DFT results

formula	case	method	remark	result
AlN	Al-site Re (Re_Al), charge +2, spin 1, about C3v symmetry, nucleus: N with 4 Al at 1.89 to 1.99 Å, 2.84 Å from the atom with the most spin	PBEsol on HSE06 geometries	-	¹⁴N isotropic hyperfine coupling constant -0.24 MHz; axial part b of the ¹⁴N hyperfine interaction (A∥ = a_iso + 2b) 0.06 MHz; ¹⁴N nuclear quadrupole coupling constant 0.81 MHz; atomic spin population (Voronoi partitioning) -0.002 electrons
GaN	Ga-site Ir (Ir_Ga), charge +1, spin 1/2, about Cs symmetry, nucleus: N with 1 Ir at 1.97 Å and 3 Ga at 1.98 to 1.99 Å, 1.97 Å from the atom with the most spin	r²SCAN on HSE06 geometries	in a test radical the isotropic part was over 25% off the all-electron value	¹⁴N isotropic hyperfine coupling constant 3.26 MHz; axial part b of the ¹⁴N hyperfine interaction (A∥ = a_iso + 2b) 2.92 MHz